formula & symmetry & system & functional & result \\
\hline
YTaGa6 & I4mm & - & r2SCAN & density of states N(E) averaged over approximately EF ± 0.2 eV 0.296 states/eV per atom \\
Mo2Ni3P & P63/mmc & (10-10) surface, 4.1 Å film & PBEsol & WF 4.60 eV \\